DFT results

A Zn atom (with a share of the trapped electrons; neighbours O at 1.96 and 2.01 Å; nearest metal Zn at 2.45 Å; 1.54 Å from the defect) at an O vacancy with one H 3.9 Å away (charge -1; as H on metal; the missing O was bonded to 1 Ga and 3 Zn; the metals nearest to the vacant site are Zn at 1.5 Å, Zn at 1.6 Å, Zn at 1.8 Å, Zn at 2.0 Å and Zn at 3.3 Å) in amorphous Ga-Zn-O with Ga:Zn = 1:2 was studied in HSE06 ΔSCF on r2SCAN geometries (remark: not checked against measurements; a learned potential made the glass; metals trap two of the electrons, and in HSE06 such forms are almost never as stable as charge +1; without the cell's charged background, about 0.2 eV higher per unit of positive charge), where its core-level Zn 2p binding-energy shift (relative to its element's mean in the defect-free film) equals 0.46 eV.
A Zn atom (neighbours O at 1.83, 1.89 and 1.94 Å; nearest metal Zn at 2.65 Å; 2.32 Å from the defect) at an O vacancy (charge +2; the missing O was bonded to 2 In and 2 Zn; nearest metals Zn at 2.3 Å, Zn at 2.4 Å, In at 2.4 Å, In at 2.7 Å and Zn at 2.9 Å) in amorphous In-Zn-O with In:Zn = 1:5 was studied in LAK ΔSCF on r2SCAN geometries (remark: not checked against measurements; a learned potential made the glass; without the cell's charged background, about 0.2 eV higher per unit of positive charge), where its core-level Zn 2p binding-energy shift (relative to its element's mean in the defect-free film) equals 0.53 eV.
Va_S-Va_Zn in zinc-blende ZnS [F-43m, #216] (charge 0, atom: Zn with 3 S at 2.24 to 2.27 Å, 2.9 Å from the defect) was studied in HSE06 ΔSCF on r2SCAN geometries (remark: such values missed their lab check, which had only other elements), where its core-level Zn 2p binding-energy shift (relative to the perfect crystal) equals 0.80 eV.
A Zn atom (with a share of the trapped electrons; neighbours O at 1.97, 2.01 and 2.16 Å; nearest metal In at 2.71 Å; 1.57 Å from the defect) at an O vacancy (charge 0; the missing O was bonded to 3 In and 1 Zn; nearest metals Zn at 1.6 Å, In at 2.1 Å, In at 2.3 Å, In at 2.8 Å and In at 2.9 Å) in amorphous 5:1:6 indium-gallium-zinc oxide was studied in LAK ΔSCF on r2SCAN geometries (remark: not checked against measurements; a learned potential made the glass), where its core-level Zn 2p binding-energy shift (relative to its element's mean in the defect-free film) equals 0.30 eV.
Within r2SCAN ΔSCF, a Zn atom (neighbours O at 1.89, 1.96, 1.96 and 1.99 Å; nearest metal Ga at 2.83 Å) in amorphous Ga-Zn-O with Ga:Zn = 2:1 (quenched structure 6, no defects) (remark: not checked against measurements; a learned potential made the glass) is found to have a core-level Zn 2p binding-energy shift (relative to its element's mean in the defect-free film) of -0.13 eV.